Computed values

| crystal | space group | system | theory | remark | result |
|---|---|---|---|---|---|
| MAX-phase Ti2AlN | - | - | AM05 | - | average DOS within approximately ±0.2 eV of the Fermi level 0.465 states/eV per atom |
| CdAuSn | #194 | - | LDA | doubtful | average DOS within approximately ±0.2 eV of the Fermi level 0.354 states/eV per atom |
| NaIn | #227 | biaxially strained by -1.2% in the (001) plane | PBEsol | - | average DOS within approximately ±0.2 eV of the Fermi level 0.229 states/eV per atom; mean Fermi speed 7.436 10⁵ m/s; Drude plasma energy ħω_p averaged over directions 3.737 eV; ω_p (basal plane) 3.648 eV; c-axis unscreened plasma energy 3.910 eV; product of resistivity and electron mean free path, averaged over directions 29.12 10⁻¹⁶ Ω m² |
| Hf2ZrC3 | #164 | - | LDA | - | average DOS within approximately ±0.2 eV of the Fermi level 0.144 states/eV per atom |